When CoMn2Si(100) [I-4m2] is calculated with r2SCAN, the work function φ is 4.5 eV.

When the (102) surface of Fe2Co [I4/mmm] is calculated with r2SCAN, the work function φ is 4.5 eV.